Simulation summary

r²SCAN+rVV10 predicts that a W atom (bonded to 6 F, and to O of the surface) of intact adsorbed WF6 on amorphous InGaZnO4 surface at a coverage of 6.9 OH per nm² (surface concentration Γ = 0.86 nm⁻²) (remark: one small patch, and a learned potential made the glass; the surface is metastable, as it has a lower form; a bond of the surface opens) has a shortest W-F bond distance of 1.85 Å, a longest W–F bond length of 2.06 Å, a W–O(surf) bond length of 1.78 Å and a z coordinate relative to the highest non-hydrogen atom of the slab without adsorbate of 1.1 Å. RPBE//rev-vdW-DF2 predicts that the reaction Rh(C2H4)Cl2* → RhCl2* + C2H4* on Al/Rh-terminated RhAl(110) (remark: this method puts whole depositions too far uphill) has a ΔE_rxn (species adsorbed separately) of -0.37 eV. r²SCAN+rVV10 gives the reaction Hf-O + H2 → Hf-H + H-O of one molecule with one Hf-O bond in non-crystalline HfO2 (at one 2 Å bond picked as typical, with the attacked Hf bonded to 5 O, and the leaving O to 4 Hf at angles of 102°, 108° and 123° to the bond, at the transition state) (remark: a learned potential made the glass; other bonds change too; the attacked bond doesn't fully break; a higher saddle may lie on the way) a Hf(attacked)–O(leaving) distance of 2.11 Å, an interatomic distance from the attacked Hf center to the attacking H of the reacting molecule of 1.98 Å, a r(attacking H···transferred H) of 2.01 Å and an internuclear distance r from the migrating H to the leaving-group O of 0.98 Å. r²SCAN+rVV10 gives the Cu adatom on pseudomorphic 2 ML Ir/Ru(0001) (remark: the program warned about an electronic state; the added element's arrangement is assumed) a closest Ir separation at the energetically most favourable adsorption site of 2.48 Å, a height h at the preferred adsorption site, above the top atom of the clean surface of 1.92 Å, a Bader charge at the lowest-energy site of 0.32 e, an adatom local spin magnetic moment, magnitude, by Hirshfeld analysis at the energetically most favorable site of 0.00 Bohr magnetons and an E(hcp) − E(fcc) of 0.019 eV. r2SCAN gives the Si-terminated fluorite CoSi2(111) / C54 TiSi2(001) junction (bottom-to-top sequence, commensurate at 7:4 surface unit cells, largest strain 2.3%, close-packed rows of consecutive crystals misoriented by 10°, indexed with a < b < c) (remark: this method missed its lab check; an idealized interface) a W_ad (TiSi2 on CoSi2) of 2.46 J m-2. ωB97M-V without VV10//ωB97X-D3(BJ) gives gaseous ClF3 (name: chlorine trifluoride) an electric dipole moment of 0.64 D. HSE06 on r²SCAN geometries gives the recoil ejection of GeH2 from the surface of hydrogen-terminated Si0.5Ge0.5 (100)-(2×1) with singly capped dimer atoms, modified by adding 0.8 × 10¹⁴ cm⁻² of HF (kick along the outward normal to the group GeH2 as a whole, which has 1 Ge-Si and 1 Ge-Ge bonds to the surface and whose Ge lies 1.38 Å below the highest atom, 1.22 nm² cell at 0 K) (remark: not checked against measurements) a rigid separation energy of neutral GeH2 from the surface (no atoms relaxed) of 4.32 eV. r²SCAN+rVV10 gives an O atom (in OH; bonded to H, and to Si and Ti of the surface; donating an H bond to O) of reacted H2O2 (split into OH (on Ti) and OH (on Si and Ti)) on bare TiSi2 (001) substrate (C54 phase) (surface concentration Γ = 0.64 nm⁻²) (remark: the thin slab distorts; the surface is metastable, as it has a lower form; other products may be lower) a d(O–H) of 0.99 Å, an O–Si(surf) bond length of 1.73 Å, an O–Ti(surf) bond length of 2.17 Å, a H···O distance of the donated hydrogen bond of 1.78 Å and a z coordinate relative to the highest non-hydrogen atom of the slab without adsorbate of 1.1 Å. unimolecular rate theory on ωB97M-V//PBE0-D3(BJ) gives gaseous CHCCHCCF2 (10 Pa in 100 Pa of N2) (remark: this method missed its lab check on main-group rates; faster routes may be missing) a log10 of an upper bound on the total one-step unimolecular decomposition rate in s⁻¹ at 100 °C of -31.6, a log10 of an upper bound on the total one-step unimolecular decomposition rate in s⁻¹ at 200 °C of -21.3, a log10 of an upper bound on the total one-step unimolecular decomposition rate in s⁻¹ at 300 °C of -14.7, a log10 of an upper bound on the total one-step unimolecular decomposition rate in s⁻¹ at 400 °C of -9.9 and a T at which k_uni,max = 0.01 s⁻¹ (upper bound, all one-step unimolecular decomposition channels) of 680 °C. transition-state theory on rev-vdW-DF2//r²SCAN+rVV10 gives the reaction C4H9S* → C4H8 + SH* at a full inhibitor layer of butanethiol (bound by BuSH + OH* → C4H9S* + H2O; 4.1 per nm²) on amorphous MoO3 surface bearing 4.1 OH groups per square nanometer, a model of the native oxide on Mo metal (1.46 nm² of surface per supercell) (remark: r2SCAN+rVV10 missed its lab check on layers' densities and losses; its electronic state is in doubt; may be too low, as electrons probably enter the slab's coarsely sampled conduction band; one patch of a glass that a learned potential made) a forward activation energy from the Arrhenius equation at 250 °C of 1.90 eV, a base-10 logarithm of the forward rate constant in s⁻¹ at 250 °C of -4.7 and a log10(k_−1/s⁻¹) for the reverse step at 250 °C of 1.7. r2SCAN gives interstitial H in amorphous In-Ga-O with an In/Ga atomic ratio of 1/1 (E_F at the CBM, referenced to ½H2) (remark: a learned potential made the glass; not checked against measurements) a standard deviation of the defect formation energy across sites (q = +1) of 0.24 eV and a standard deviation σ of the site-resolved formation energies at charge -1 (hydridic H only at charge -1) of 0.25 eV. ωB97M-V/SMD//B3LYP-D4 gives the aqueous oxidation of the Si-Si bond of SiH2(OH)-SiH2CH3 (a cluster model of carbon-doped silicon) by HO2⁻ (3 additional explicit water molecules, 1 M etchant, stepwise oxidation) (remark: this method missed its lab check) a gas-phase electronic energy term in the Gibbs free energy barrier ΔG‡ at 25 °C of 21.5 kJ mol⁻¹, an implicit solvation contribution to the free energy barrier at 25 °C of 9.8 kJ mol⁻¹, a ZPE contribution to ΔG‡ at 25 °C of -1.5 kJ mol⁻¹, a thermal enthalpy term in the activation free energy at 25 °C of -2.3 kJ mol⁻¹ and an entropy term (-TΔS) of the free energy barrier at 25 °C of 8.2 kJ mol⁻¹. PBEsol ΔSCF on r²SCAN+rVV10 geometries gives a surface Mo atom (bonded to H and 10 Mo, and to Si of the adsorbate; 0.1 Å above the adsorbate-free surface's top heavy atom; one of 3 alike) beside reacted SiH3(NiPr2) (split into C6H16NSi (on Mo) and H (on Mo)) on clean Mo(110) (surface concentration Γ = 0.89 nm⁻²) (remark: its lab check passed, but had no case like this; other products may be lower) an E_B(Mo 3d5/2) (E_F = 0, calibrated to one experimental line) of 227.64 eV and a Mo 3d5/2 BE shift from the substrate signal of -0.25 eV. transition-state theory on optB88-vdW//r²SCAN+rVV10 predicts that the reaction O-[C4H12NSi]* + Ru(EtCp)2 → O-Ru(EtCp)* + [C4H12NSi]EtCp (Ru(EtCp)2 = bis(ethylcyclopentadienyl)ruthenium) at a full inhibitor layer of bis(dimethylamino)dimethylsilane (bound by SiMe2(NMe2)2 + H* → SiC4H12N* + C2H7N; 0.7 per nm²) on SiOCH, modeled as methylated amorphous SiO2 with 2.8 Si-CH3 and 1.4 OH per nm² (in-plane cell area 1.45 nm², pressure of the gas 10 Pa) (remark: not checked against measurements; a higher saddle may lie on the way; from a constrained structure, not a true saddle; one patch of a glass that a learned potential made; the slab may have a lower form; with estimated vibrations) has a log10 of the first-order rate constant for reaction of the adsorbed species, in s⁻¹, at 250 °C of -23.2. r2SCAN predicts that 3 O atoms per nm² between two MnP-type PtSi(010) crystals (written bottom/top, parallel close-packed rows) (remark: this method missed its lab check; an idealized interface; the parted faces rebuild; a lower structure may exist) has a work of separation for the easiest cleavage plane of 2.46 J m-2. ωB97M-V/SMD//B3LYP-D4 predicts that the aqueous cleavage of the B-O bond of B(OH)2-OPO(OH)2 (a cluster model of borophosphosilicate glass) by OH⁻ (3 extra explicit H2O, [etchant] = 1 M, associative pathway) (remark: this method missed its lab check) has a reactant complex (RC) electronic energy relative to infinitely separated reactants of -163.6 kJ mol⁻¹, a TS1 electronic energy relative to the free reactants (B-O bond forms) of -145.3 kJ mol⁻¹, an E_el(INT1, adduct) − E_el(separated reactants) of -152.7 kJ mol⁻¹, a ΔE(TS2, H transfer) relative to separated reactants of -146.0 kJ mol⁻¹, an INT2 (adduct) electronic energy relative to infinitely separated reactants of -156.4 kJ mol⁻¹ and a TS3 electronic energy (B-O bond breaks, vs. free reactants) of -141.4 kJ mol⁻¹. r²SCAN+rVV10 gives a Cl atom (bonded to Ti of the surface) of the adsorbed product of the step HfCl4 → HfCl3* + Cl* on bare rutile TiO2(110) (coverage 0.87 per nm²) (remark: the product may have lower forms) a Cl–Ti(surf) bond length of 2.21 Å and a z coordinate relative to the highest non-hydrogen atom of the slab without adsorbate of 1.3 Å. r²SCAN+rVV10//rev-vdW-DF2 predicts that the surface reaction Co(CH3CH(CH3)NCHCNCH(CH3)CH3)_ads → Co_ads + CH3CH(CH3)NCHCNCH(CH3)CH3_ads on Co/Si-terminated CoSi(100) (remark: the same calculation in rev-vdW-DF2 missed its lab check; the energy of spin polarization is rev-vdW-DF2's; may be too high, as its change with spin is borrowed; the slab's lower magnetic state isn't used) has an E_a from the adsorbed reactant of 1.45 eV. r²SCAN+rVV10 gives the rock-salt polymorph of MgO (coherently strained (111) film, biaxial ε_∥ = -2%, R-3m symmetry) (remark: not checked against measurements) a calculated band gap E_g of 6.0 eV. ωB97M-V/SMD//B3LYP-D4 gives the aqueous cleavage of the Al-N bond of [Al(OH)3-NH2]⁻ (a cluster model of AlN in an alkali) by F⁻ (3 further explicit waters, etchant at 1 mol/L, a path on which the metal first binds the new group) (remark: this method missed its lab check; continuum solvation is poor at so high a charge; the metal has fewer neighbors than in many solids, so may react far more easily than its film; the metal may hold too few waters; ωB97M-V's barriers on metals are below measured ones) a ΔG‡ at 25 °C (maximum rise in G from the reactants or any prior minimum) of 38.7 kJ mol⁻¹ and a log10 of the pseudo-first-order Eyring rate constant per bond in s⁻¹ at 25 °C and 1 mol/L etchant of 6.0. r2SCAN gives an N dangling bond with three Ga back bonds close to the interface of HfO2 on (0001) GaN (1.1 Å into the GaN from interface 2, the N face, (000-1), of GaN against HfO2, total charge 0, reaction: N• + H2 → N-H + H) (remark: one path at one site in one model; the start is hardly a minimum; the released atom ends up bonded, not free; not checked against measurements) an energy of the reaction-path starting point relative to the neutral dangling bond and H2 at infinite separation of 0.69 eV. HSE06//r²SCAN+rVV10 predicts that hydroxylated m-ZrO2(-111) (4.5 bridging OH nm⁻²) after exchange of 4.5 OH nm⁻² for F (periodic surface cell, 1.33 nm² in area) has a valence band maximum of the slab relative to vacuum of -8.09 eV and a conduction band minimum of the slab relative to vacuum of -2.58 eV. PBEsol + Boltzmann transport with a constant mean free path gives the tantalum nickel phosphide TaNiP2 (No. 62) (structure optimized with r2SCAN, axes chosen so that c > a > b) (remark: the same calculation in r2SCAN missed its lab check) an apparent carrier density 1/(e·abs(⟨R_H⟩)) at 295 K of 1.16 ×10²² cm⁻³ and a Hall mobility per nm of mean free path at 295 K of 2.17 cm²/(V s). HSE06 predicts that the oxygen-vacancy pair (ON–VN) in Si2N2O (No. 36) (most favourable atomic arrangement for each defect charge) (remark: not checked against measurements) has a variation in defect formation energy with Fermi level at the top of the valence band, charge state -2, isotropic volume change of -1.5% of 103 meV, a variation in defect formation energy with Fermi level at the top of the valence band, charge state -2, isotropic volume change of +1.5% of -89 meV, a strain-induced shift in formation energy under -2% in-plane biaxial strain on (001), q = -2, E_F = E_VBM of 275 meV, a strain-induced shift in formation energy under +2% in-plane biaxial strain on (001), q = -2, E_F = E_VBM of -204 meV, a change in defect formation energy at -1% strain under uniaxial stress along [100], charge state -2, Fermi level at the VBM of 16 meV and a change in defect formation energy at +1% strain under uniaxial stress along [100], charge state -2, Fermi level at the VBM of -34 meV. r2SCAN predicts that a Ga atom (bonded to 5 O at 1.90 to 2.02 Å) in amorphous indium gallium zinc oxide with an atomic ratio of In:Ga:Zn = 3:1:2 (sample 2, generated by quenching, no defect introduced) (remark: such values missed their lab check; a learned potential made the glass) has a gallium-71 quadrupolar coupling C_Q of 12.5 MHz and a quadrupolar asymmetry parameter η_Q of 0.57. RPBE predicts that interstitial silicon (Si_i) in iridium silicide IrSi (No. 62) (remark: the same calculation in r2SCAN missed its lab check on diffusion in compounds; the perfect crystal would probably distort at 0 K; a lower path may exist; the crystal distorts easily, so it may depend on the cell; may not be converged with the cell's size) has a Q_a (E_f + E_m), stoichiometric crystal at 300 °C of 4.02 eV. r²SCAN on r²SCAN+rVV10 geometries gives the reaction Si-C + HCl → Si-Cl + H-C of one molecule with one Si-C bond in hydrogenated a-SiCN containing 39 atom % H (Si36N22C28H54 supercell) (at a single typical bond 1.85 Å long, where the attacked Si has 1 Si–H, 1 Si–N and 2 Si–C bonds and the leaving C has 1 C–H and 3 C–Si bonds, the reacting one at 106°, 110° and 116° to the others) (remark: not checked against measurements; the glass is a bond-switching model) an E(pre-reaction complex) − E(empty glass) − E(free molecule) of 0.05 eV. harmonic transition-state theory on RPBE//rev-vdW-DF2 predicts that the reaction Mo(OH)* → MoO* + H* on Si-terminated Mo5Si3(110) (remark: the barrier may be too low, as DFT didn't follow the whole path) has a log10 of the rate constant of the forward reaction in s⁻¹ at 200 °C of 1.5, a log10 of the rate constant of the forward reaction in s⁻¹ at 300 °C of 3.4, a log10 of the rate constant of the forward reaction in s⁻¹ at 400 °C of 4.8 and a log10 of the backward rate constant in site⁻¹ s⁻¹ at 300 °C and unit coverages of 1.3. rev-vdW-DF2//r²SCAN+rVV10 gives Hf(OMe)4 adsorbed on bare monoclinic WO3(001) (associative (non-dissociative) adsorption at 0.92 nm⁻²) (remark: not checked against measurements; partly dissociated, with a bond stretched by over 18%; counts from the monomer, though the vapour can be largely dimers) an E_ad (negative values indicate attraction to the surface) of -2.00 eV. r2SCAN predicts that the nitrogen-nitrogen pair (N_i–N_i) in diamond cubic Si (No. 227) (charge 0, C2h symmetry, local vibrational mode: the highest of 8, shared by the defect's N and N) has a fraction of the mode's kinetic energy on one of the two N atoms of the defect of 0.45, an E_kin(atom)/E_kin(mode) for the other of the two N atoms in the defect of 0.45, a higher of the kinetic energy distribution (KED) fractions for the 2 silicon atoms 1.73 Å from the defect's nitrogen of 0.04, a kinetic energy fraction of the mode localized on the smaller contributor of the 2 Si neighbors at 1.73 Å from the defect N of 0.04 and an angle between ⟨111⟩ and the displacement of one of the two N atoms in the defect of 13 deg. LAK on r²SCAN geometries gives a Ga atom (bonded to 4 O and 1 H; to 4 O without the defect; 1.91 Å from the defect) at interstitial H (charge -1; as H on metal; nearest metals In at 1.8 Å, Ga at 1.9 Å, Zn at 3.3 Å, In at 3.4 Å and In at 3.4 Å) in amorphous indium gallium zinc oxide with an atomic ratio of In:Ga:Zn = 2:2:1 (remark: such values missed their lab check; a learned potential made the glass; usually not the lowest form at this charge; includes a lasting rearrangement of the glass) a gallium-71 quadrupolar coupling C_Q of 20.0 MHz. r²SCAN+rVV10 gives monoclinic (P21/c) HfO2 with La on 6.25% and Y on 6.25% of cation sites and compensating vacancies on 3.12% of O sites (stress-free, Hf28La2Y2O62 SQS supercell, one configuration) an average Born effective charge of La of 4.25 e, an average Born effective charge of Hf of 5.09 e, an average Born effective charge of Y of 3.97 e and an average Born effective charge of O of -2.56 e.